Computed values

r²SCAN+rVV10 gives the (02-1) surface plane of nickel platinum silicide (Ni7PtSi8) in P-1, No. 2 (spin polarisation off) a surface energy of 2.1 J/m2.

r²SCAN+rVV10 predicts that BaSn3O4 in P-62c has a mean atomic volume of 19 A^3/atom.

r²SCAN predicts that the (201) surface plane of Zr2Al intermetallic in I4/mcm, No. 140 has a work function of 3.7 eV.

r²SCAN, for its lowest face gives ScHf4N4 in I4/m a surface energy γ of 1.65 J/m2 and a work function of 2.54 eV.

rev-vdW-DF2 predicts that actinium aluminum oxide (AcAlO3) in Pm-3m, No. 221 has a magnetic moment of 0.0 μB per atom.

r²SCAN gives scandium ruthenium tungsten nitride (Sc15RuW16N48) in P1, No. 1 a mean atomic volume of 12 A^3/atom.

G0W0 with spin-orbit coupling gives CsI5 in Cmcm a calculated band gap of 2.4 eV.

r²SCAN gives Cu6ZnAl3 in P21/m a magnetic moment of 0.0 μB per atom.

r²SCAN predicts that the (10-10) surface plane of TiRhZn intermetallic in P-3m1, No. 164 has a surface energy of 1.8 J/m2.

r²SCAN+U predicts that GaCrSbO6 in P42nm, No. 102 (remark: the magnetic order is undecided) has a magnetic moment of 0.0 μB per atom.

r²SCAN predicts that the (010) surface of LiMgVO4 in Cmcm has a surface energy of 0.7 J/m2.

r²SCAN predicts that ordered K0.75Na0.25H in Pm-3m, No. 221 has a mean atomic volume of 21 A^3/atom.